| compound | case | theory | remark | result |
|---|---|---|---|---|
| In-Ga-Zn oxide (amorphous, 4:1:1 metal atomic ratio) | Zn atom (bonded to 4 O at 1.94 to 2.11 Å), non-defective cell, melt-quench realization 6 | HSE06 on r²SCAN geometries | such values missed their lab check; a learned potential made the glass; the sign means little, as η is near 1 | zinc-67 quadrupolar coupling C_Q -18.5 MHz |
| amorphous In-Zn-O with In:Zn = 1:2 | Zn atom (bonded to 4 O at 1.97 to 2.07 Å), non-defective cell, melt-quench realization 3 | r2SCAN | such values missed their lab check; a learned potential made the glass | zinc-67 quadrupolar coupling C_Q 19.8 MHz; η_Q 0.41 |
| amorphous In-Zn oxide (In:Zn = 2:1) | Zn atom (bonded to 4 O; 2.64 Å from the defect) at two interstitial H from a split H2 (charge 0; as one H on metal and a hydroxyl; the metals nearest to either H are Zn at 1.6 Å, Zn at 2.4 Å, In at 2.5 Å, Zn at 2.6 Å and In at 2.7 Å) | HSE06 on r²SCAN geometries | such values missed their lab check; a learned potential made the glass | zinc-67 quadrupolar coupling C_Q 41.9 MHz |
| amorphous Ga-Zn oxide (Ga:Zn = 1:2) | Zn atom (bonded to 4 O; 3.21 Å from the defect) at an O vacancy (charge 0; the missing O was bonded to 1 Ga and 3 Zn; nearest metals Zn at 1.7 Å, Zn at 1.8 Å, Zn at 1.9 Å, Ga at 3.0 Å and Zn at 3.2 Å) | r2SCAN | such values missed their lab check; a learned potential made the glass; includes a lasting rearrangement of the glass | zinc-67 quadrupolar coupling C_Q -32.1 MHz; η_Q 0.65 |
| In-Ga-Zn oxide (amorphous, 1:2:1 metal atomic ratio) | Zn atom (bonded to 4 O at 1.89 to 2.09 Å), non-defective cell, melt-quench realization 7 | r2SCAN | such values missed their lab check; a learned potential made the glass | zinc-67 quadrupolar coupling C_Q -27.3 MHz; η_Q 0.50 |
| amorphous In-Zn oxide (In:Zn = 1:3) | Zn atom (bonded to 4 O at 1.88 to 2.19 Å), defect-free, quenched sample 6 | HSE06 on r²SCAN geometries | such values missed their lab check; a learned potential made the glass | zinc-67 quadrupolar coupling C_Q 31.4 MHz |
| amorphous Ga-Zn-O with Ga:Zn = 1:5 | Zn atom (bonded to 4 O; 2.57 Å from the defect) at an O vacancy (charge +2; the missing O was bonded to 4 Zn; nearest metals Zn at 2.3 Å, Zn at 2.4 Å, Zn at 2.6 Å, Zn at 3.3 Å and Zn at 3.4 Å) | HSE06 on r²SCAN geometries | such values missed their lab check; a learned potential made the glass | zinc-67 quadrupolar coupling C_Q 35.5 MHz |
| amorphous In-Ga-Zn oxide (In:Ga:Zn = 5:1:3) | Zn atom (bonded to 4 O at 1.88 to 1.99 Å), defect-free, quenched sample 5 | HSE06 on r²SCAN geometries | such values missed their lab check; a learned potential made the glass | zinc-67 quadrupolar coupling C_Q -19.5 MHz |
| amorphous In-Zn-O with In:Zn = 1:1 | Zn atom (bonded to 4 O; 3.30 Å from the defect) at interstitial H (charge -1; as H on metal; nearest metals Zn at 1.6 Å, In at 1.9 Å, Zn at 2.2 Å, In at 3.2 Å and In at 3.2 Å) | HSE06 on r²SCAN geometries | such values missed their lab check; a learned potential made the glass; usually not the lowest form at this charge | zinc-67 quadrupolar coupling C_Q 7.8 MHz |
| In-Ga-Zn oxide (amorphous, 5:1:6 metal atomic ratio) | Zn atom (bonded to 4 O at 1.89 to 2.08 Å), non-defective cell, melt-quench realization 6 | HSE06 on r²SCAN geometries | such values missed their lab check; a learned potential made the glass | zinc-67 quadrupolar coupling C_Q 18.1 MHz |
| amorphous Ga-Zn-O with Ga:Zn = 2:1 | Zn atom (bonded to 5 O at 1.95 to 2.45 Å), non-defective cell, melt-quench realization 6 | HSE06 on r²SCAN geometries | such values missed their lab check; a learned potential made the glass | zinc-67 quadrupolar coupling C_Q 25.8 MHz |
| In-Ga-Zn oxide (amorphous, 3:2:1 metal atomic ratio) | Zn atom (bonded to 4 O at 1.92 to 1.96 Å), non-defective cell, melt-quench realization 7 | r2SCAN | such values missed their lab check; a learned potential made the glass | zinc-67 quadrupolar coupling C_Q 7.9 MHz; η_Q 0.75 |
| underdense amorphous InGaZnO4 of density 4.75 g/cm³ | Zn atom (bonded to 4 O; 3.60 Å from the defect) at an O vacancy (charge +2; the missing O was bonded to 3 In and 1 Ga; nearest metals In at 2.0 Å, In at 2.2 Å, Ga at 2.4 Å, In at 2.8 Å and Zn at 3.6 Å) | r2SCAN | such values missed their lab check; a learned potential made the glass; includes a lasting rearrangement of the glass | zinc-67 quadrupolar coupling C_Q -16.6 MHz; η_Q 0.71 |
| amorphous Ga-Zn-O with Ga:Zn = 1:1 | Zn atom (bonded to 4 O; 3.90 Å from the defect) at an O vacancy (charge +2; the missing O was bonded to 2 Ga and 1 Zn; nearest metals Ga at 2.0 Å, Ga at 2.4 Å, Zn at 2.7 Å, Ga at 3.5 Å and Ga at 3.7 Å) | HSE06 on r²SCAN geometries | such values missed their lab check; a learned potential made the glass | zinc-67 quadrupolar coupling C_Q 5.2 MHz |
| amorphous In-Zn-O with In:Zn = 1:5 | Zn atom (bonded to 4 O at 1.89 to 2.06 Å), non-defective cell, melt-quench realization 3 | HSE06 on r²SCAN geometries | such values missed their lab check; a learned potential made the glass | zinc-67 quadrupolar coupling C_Q -22.0 MHz |
| In-Ga-Zn oxide (amorphous, 2:1:2 metal atomic ratio) | Zn atom (bonded to 4 O; 3.64 Å from the defect) at an O vacancy with one H 3.5 Å away (charge -1; as H on metal; the missing O was bonded to 1 In, 1 Ga and 1 Zn; the metals nearest to the vacant site are Zn at 1.7 Å, In at 1.9 Å, In at 2.4 Å, Zn at 3.3 Å and In at 3.4 Å) | r2SCAN | such values missed their lab check; a learned potential made the glass; it may ionize in a larger cell; metals trap two of the electrons, and in HSE06 such forms are almost never as stable as charge +1 | zinc-67 quadrupolar coupling C_Q 25.6 MHz; η_Q 0.63 |
| amorphous In-Ga-Zn oxide (In:Ga:Zn = 1:1:2) | Zn atom (bonded to 4 O at 1.94 to 2.08 Å), defect-free, quenched sample 7 | HSE06 on r²SCAN geometries | such values missed their lab check; a learned potential made the glass | zinc-67 quadrupolar coupling C_Q 34.4 MHz |
| amorphous Ga-Zn-O with Ga:Zn = 5:1 | Zn atom (bonded to 4 O; 3.21 Å from the defect) at interstitial H (charge -1; as a hydroxyl; nearest metals Ga at 2.3 Å, Ga at 2.4 Å, Ga at 2.4 Å, Zn at 2.7 Å and Ga at 3.1 Å) | r2SCAN | such values missed their lab check; a learned potential made the glass; metals trap two of the electrons; includes a lasting rearrangement of the glass | zinc-67 quadrupolar coupling C_Q -20.4 MHz; η_Q 0.73 |
| In-Ga-Zn oxide (amorphous, 1:3:6 metal atomic ratio) | Zn atom (bonded to 4 O; 3.92 Å from the defect) at an O vacancy holding two H (charge +2; as one H on metal and a hydroxyl; the missing O was bonded to 2 Ga and 1 Zn; nearest metals Ga at 1.8 Å, Ga at 1.9 Å, Zn at 2.6 Å, Zn at 3.2 Å and Ga at 3.4 Å) | LAK on r²SCAN geometries | such values missed their lab check; a learned potential made the glass; the sign means little, as η is near 1 | zinc-67 quadrupolar coupling C_Q 12.0 MHz |
| amorphous In-Ga-Zn oxide (In:Ga:Zn = 1:4:1) | Zn atom (bonded to 4 O; 3.67 Å from the defect) at an O vacancy (charge +2; the missing O was bonded to 2 In and 1 Ga; nearest metals In at 2.3 Å, Ga at 2.7 Å, In at 2.8 Å, Ga at 3.1 Å and Ga at 3.3 Å) | r2SCAN | such values missed their lab check; a learned potential made the glass | zinc-67 quadrupolar coupling C_Q 27.6 MHz; η_Q 0.82 |
| In-Ga-Zn oxide (amorphous, 1:1:4 metal atomic ratio) | Zn atom (bonded to 4 O; 3.78 Å from the defect) at an O vacancy holding one H (charge +1; as H on metal; the missing O was bonded to 1 In and 3 Zn; nearest metals Zn at 1.8 Å, Zn at 1.8 Å, Zn at 2.0 Å, In at 2.4 Å and Ga at 3.6 Å) | r2SCAN | such values missed their lab check; a learned potential made the glass | zinc-67 quadrupolar coupling C_Q -22.2 MHz; η_Q 0.75 |
| In-Ga-Zn oxide (amorphous, 3:1:1 metal atomic ratio) | Zn atom (neighbours O at 2.01, 2.06, 2.13 and 2.21 Å; H at 1.64 Å; nearest metal Ga at 2.86 Å; 1.64 Å from the defect) at an O vacancy with one H 2.9 Å away (charge -1; as H on metal; the missing O was bonded to 2 In, 1 Ga and 1 Zn; the metals nearest to the vacant site are Ga at 1.4 Å, In at 2.0 Å, In at 2.2 Å, Zn at 2.4 Å and Ga at 3.2 Å) | r2SCAN | such values missed their lab check; a learned potential made the glass; the structure isn't a minimum in HSE06; it may ionize in a larger cell; metals trap two of the electrons, and in HSE06 such forms are almost never as stable as charge +1 | zinc-67 quadrupolar coupling C_Q 27.4 MHz; η_Q 0.66 |
| In-Ga-Zn oxide (amorphous, 2:1:3 metal atomic ratio) | Zn atom (bonded to 4 O at 1.95 to 2.07 Å), non-defective cell, melt-quench realization 3 | r2SCAN | such values missed their lab check; a learned potential made the glass | zinc-67 quadrupolar coupling C_Q 24.4 MHz; η_Q 0.06 |